DFT results

Within r2SCAN+rVV10, tetragonal PbTl2Br2F2 (space group I4/mmm, tetragonal) is found to have a Pb–F nearest-neighbor distance of 2.37 Å, a Pb–Br nearest-neighbor distance of 3.03 Å and a Tl–Br nearest-neighbor distance of 3.19 Å. rhombohedral CrPtO2 (space group R-3m, rhombohedral) was studied in r2SCAN+U, where its total magnetic moment per atom equals 0.00 μ_B/atom.